Computed values

[PBEsol+SOC] Fe3Ni (space group P2/m), +1% uniaxial strain along [100]: net spin moment = 2.05 μB per atom